Calculated properties

* SrZnAg (P6̄m2, No. 187), at the lattice parameters of SrAuAg: rSCAN D(E) averaged from about 0.2 eV below to about 0.2 eV above EF 0.609 states/eV per atom
* TaRh₂Zn (P4/mmm, No. 123): PBEsol D(E) averaged from about 0.2 eV below to about 0.2 eV above EF 0.743 states/eV per atom, average electron speed at the Fermi level 4.643 10⁵ m/s, G_VRH 63.60 GPa, Hill Young's modulus EH 173.8 GPa, single-crystal elastic constant C11 273.6 GPa, single-crystal elastic constant C12 174.0 GPa
* D022 TaAl3 (I4/mmm), -1% biaxial strain in the (001) plane: BEEF-vdW D(E) averaged from about 0.2 eV below to about 0.2 eV above EF 0.170 states/eV per atom, average electron speed at the Fermi level 3.331 10⁵ m/s, energy difference ΔE with respect to the unstrained lattice 3.436 meV/atom, mean in-plane stress σ∥ (positive = tensile) -3.456 GPa
* Ba₂IrZnO₆ (Fm3̄m, No. 225), biaxial ε∥ = -1%, (001) plane: PBEsol+SOC (remark: not the ground state) D(E) averaged from about 0.2 eV below to about 0.2 eV above EF 0.524 states/eV per atom, max. atomic spin moment ms 0.746 Bohr magnetons, largest single-atom μ_orb (magnitude) 0.070 Bohr magnetons
* NbRuCu (I4mm, No. 107): r²SCAN D(E) averaged from about 0.2 eV below to about 0.2 eV above EF 0.624 states/eV per atom, average electron speed at the Fermi level 2.089 10⁵ m/s, ħω_p (directional average) 2.869 eV, in-plane Drude plasma frequency 2.738 eV, unscreened plasma frequency along c 3.116 eV, (ρλ)_avg over directions 22.85 10⁻¹⁶ Ω m²
* MnPd₂Pb (Fm3̄m, No. 225): optPBE-vdW D(E) averaged from about 0.2 eV below to about 0.2 eV above EF 0.552 states/eV per atom, average electron speed at the Fermi level 5.632 10⁵ m/s, near-EF spin polarization -3.59 %, max. atomic spin moment ms 4.012 Bohr magnetons
* Mn₂B₂Si (Cmmm, No. 65), biaxial ε∥ = -2.4%, (001) plane: PBEsol D(E) averaged from about 0.2 eV below to about 0.2 eV above EF 0.619 states/eV per atom, energy difference ΔE with respect to the unstrained lattice 20.48 meV/atom, mean in-plane stress σ∥ (positive = tensile) -16.34 GPa
* NbCr₃ (Immm, No. 71), at the lattice parameters of VCr₃: TM D(E) averaged from about 0.2 eV below to about 0.2 eV above EF 0.571 states/eV per atom, average electron speed at the Fermi level 5.595 10⁵ m/s
* CrW₂CN₂ (C2, No. 5), at 5 GPa: r2SCAN+rVV10 D(E) averaged from about 0.2 eV below to about 0.2 eV above EF 0.272 states/eV per atom, near-EF spin polarization 55.86 %, max. atomic spin moment ms 1.921 Bohr magnetons
* B₃AlPSb₃ (R3m, No. 160): HSEsol D(E) averaged from about 0.2 eV below to about 0.2 eV above EF 0.149 states/eV per atom
* Ba₃MgO (Pm3̄m, No. 221): r2SCAN+D3(BJ) D(E) averaged from about 0.2 eV below to about 0.2 eV above EF 0.897 states/eV per atom
* YPdAl₅ (P4/mmm, No. 123), at the lattice parameters of YNiAl₅: r2SCAN+rVV10 D(E) averaged from about 0.2 eV below to about 0.2 eV above EF 0.267 states/eV per atom
* TaPd₅ (Cmmm, No. 65), (010)-plane biaxial strain: +2.4%, cell clamped out of plane: WC D(E) averaged from about 0.2 eV below to about 0.2 eV above EF 0.543 states/eV per atom
* TiMo (I4/mmm), on the lattice of TiNb: HISS D(E) averaged from about 0.2 eV below to about 0.2 eV above EF 1.014 states/eV per atom
* GaAg₃ (Pm3̄m, No. 221): rev-vdW-DF2 D(E) averaged from about 0.2 eV below to about 0.2 eV above EF 0.324 states/eV per atom
* NbRu₂Pt (P4/mmm, No. 123): PBEsol+SOC D(E) averaged from about 0.2 eV below to about 0.2 eV above EF 0.813 states/eV per atom, average electron speed at the Fermi level 4.357 10⁵ m/s